{"compound": "Heusler LiAg2Sn", "space_group": "Fm-3m", "method": "r2SCAN", "density [g/cm³]": 7.81, "energy above competing phases [meV/atom]": 10, "cohesive energy [eV/atom]": 2.83, "states at Fermi level [per eV per atom]": 0.23}
{"compound": "Ag2 Al1 B1 Se4", "space_group": "I-4", "method": "r2SCAN", "density [g/cm³]": 5.41, "energy above competing phases [meV/atom]": 37, "cohesive energy [eV/atom]": 3.63}
{"compound": "As5 Nd1 O15 Rb2", "space_group": "Cc", "method": "r2SCAN", "density [g/cm³]": 4.12, "energy above competing phases [meV/atom]": 38}
{"compound": "hexagonal TiB2", "experiment": "density = 4520 kg/m³ (hexagonal), cohesive energy = 6.426 eV per atom", "method": "r2SCAN", "density [g/cm³]": 4.52, "energy above competing phases [meV/atom]": -259, "cohesive energy [eV/atom]": 6.79, "states at Fermi level [per eV per atom]": 0.12}
{"compound": "Nb1 O1 Sc3", "space_group": "Pm-3m", "method": "r2SCAN", "density [g/cm³]": 4.66, "energy above competing phases [meV/atom]": 127, "cohesive energy [eV/atom]": 5.43, "states at Fermi level [per eV per atom]": 0.88}
{"compound": "F6 Mg1 Ru1", "space_group": "R-3", "method": "r2SCAN", "density [g/cm³]": 3.97, "energy above competing phases [meV/atom]": -39, "cohesive energy [eV/atom]": 4.34}
{"compound": "Mn3Co4Ge6", "space_group": "Cmm2", "method": "r2SCAN", "density [g/cm³]": 8.05, "energy above competing phases [meV/atom]": 116, "cohesive energy [eV/atom]": 4.06, "states at Fermi level [per eV per atom]": 0.28}
{"compound": "cubic quadruple perovskite PbMn7O12", "method": "r2SCAN", "density [g/cm³]": 6.38, "energy above competing phases [meV/atom]": 12, "cohesive energy [eV/atom]": 4.96, "states at Fermi level [per eV per atom]": 0.13}
{"compound": "Cd2Sb2AsCl", "space_group": "C2/c", "method": "r²SCAN+rVV10", "density [g/cm³]": 5.53, "energy above competing phases [meV/atom]": 34, "cohesive energy [eV/atom]": 2.47}
{"compound": "Ca1 Fe3 O12 Si4", "space_group": "P21", "method": "r²SCAN+U", "density [g/cm³]": 3.80, "energy above competing phases [meV/atom]": 7}
{"compound": "xenotime-type LuAsO4", "method": "r2SCAN", "density [g/cm³]": 6.91, "energy above competing phases [meV/atom]": -207, "cohesive energy [eV/atom]": 5.67}
{"compound": "La1 Mg3 Rh1", "space_group": "P21/m", "method": "r2SCAN", "density [g/cm³]": 4.48, "energy above competing phases [meV/atom]": 24, "cohesive energy [eV/atom]": 3.27, "states at Fermi level [per eV per atom]": 0.45}
{"compound": "Ru2 Sc1 Zr1", "space_group": "Fm-3m", "method": "r2SCAN", "density [g/cm³]": 8.39, "energy above competing phases [meV/atom]": -10, "cohesive energy [eV/atom]": 6.28, "states at Fermi level [per eV per atom]": 0.39}
{"compound": "Mg3Se4O10Cl2", "space_group": "C2/m", "method": "r²SCAN+U", "density [g/cm³]": 3.58, "energy above competing phases [meV/atom]": 5}
{"compound": "Ga1 N1 Sc3", "space_group": "Pm-3m", "method": "r2SCAN", "density [g/cm³]": 4.35, "energy above competing phases [meV/atom]": -83, "cohesive energy [eV/atom]": 5.23, "states at Fermi level [per eV per atom]": 0.44}
{"compound": "Mo2 V4 W5", "space_group": "C2/m", "method": "r2SCAN", "density [g/cm³]": 13.35, "energy above competing phases [meV/atom]": 10, "cohesive energy [eV/atom]": 6.44, "states at Fermi level [per eV per atom]": 0.51}
{"compound": "α-CuV2O6", "space_group": "P-1", "method": "r²SCAN+U+rVV10", "density [g/cm³]": 4.51, "energy above competing phases [meV/atom]": -18}
{"compound": "Ca1 F6 Mg2", "space_group": "P-31m", "method": "r2SCAN", "density [g/cm³]": 3.00, "energy above competing phases [meV/atom]": 25, "cohesive energy [eV/atom]": 5.14}
{"compound": "Ge1 N2 Sc3", "space_group": "P63/mmc", "method": "r2SCAN", "density [g/cm³]": 4.66, "energy above competing phases [meV/atom]": 47, "cohesive energy [eV/atom]": 5.95, "states at Fermi level [per eV per atom]": 0.18}
{"compound": "orthorhombic PdSe2", "space_group": "Pbca", "experiment": "density = 6.77 g/cm³ (distorted pyrite-type orthorhombic)", "method": "r2SCAN", "density [g/cm³]": 6.34, "energy above competing phases [meV/atom]": -41, "cohesive energy [eV/atom]": 3.38}
{"compound": "KFeCr2O8", "space_group": "C2/m", "method": "r²SCAN+U", "density [g/cm³]": 2.99, "energy above competing phases [meV/atom]": -26}
{"compound": "Al1 In1 Mg1 S4", "space_group": "I-4", "method": "r²SCAN+rVV10", "density [g/cm³]": 2.95, "energy above competing phases [meV/atom]": 34, "cohesive energy [eV/atom]": 4.13}
{"compound": "Os3 Ru1 Y2", "space_group": "P63/mmc", "method": "r2SCAN", "density [g/cm³]": 13.18, "energy above competing phases [meV/atom]": -9, "cohesive energy [eV/atom]": 6.82, "states at Fermi level [per eV per atom]": 0.97}
{"compound": "AgHg2AlS4", "space_group": "I-4", "method": "r²SCAN+rVV10", "density [g/cm³]": 5.95, "cohesive energy [eV/atom]": 3.13}
{"compound": "ordered Sc0.5In0.5N", "space_group": "Pmc21", "method": "r2SCAN", "density [g/cm³]": 5.22, "energy above competing phases [meV/atom]": 149, "cohesive energy [eV/atom]": 4.99}
{"compound": "Ag3 O4 Sb1", "space_group": "C2221", "method": "r2SCAN", "density [g/cm³]": 7.62, "energy above competing phases [meV/atom]": 5, "cohesive energy [eV/atom]": 3.59}
{"compound": "NASICON-type V2(SO4)3", "method": "r²SCAN+U", "density [g/cm³]": 2.94, "energy above competing phases [meV/atom]": -73}
{"compound": "Cr1 K1 S4 Sn1", "space_group": "Pm", "experiment": "Cr1 K1 S4 Sn1 (trigonal): density = 3.06 g/cm³ (115 K, calculated from X-ray cell)", "method": "r2SCAN", "density [g/cm³]": 3.25, "energy above competing phases [meV/atom]": 17, "cohesive energy [eV/atom]": 3.78}
{"compound": "Gd2 O2 Te1", "space_group": "I4/mmm", "method": "r2SCAN", "density [g/cm³]": 7.94, "energy above competing phases [meV/atom]": -146, "cohesive energy [eV/atom]": 6.38}
{"compound": "Er6YS8", "space_group": "Fm-3m", "method": "r²SCAN+rVV10", "density [g/cm³]": 7.03, "energy above competing phases [meV/atom]": 5, "states at Fermi level [per eV per atom]": 0.30}
{"compound": "Mg1 Mo1 Na1 O6 Sc1", "space_group": "P21", "method": "r2SCAN", "density [g/cm³]": 4.39, "energy above competing phases [meV/atom]": 52, "cohesive energy [eV/atom]": 5.69}
{"compound": "Gd2Zr2O7 pyrochlore", "method": "r2SCAN", "density [g/cm³]": 6.85, "energy above competing phases [meV/atom]": 19, "cohesive energy [eV/atom]": 7.32}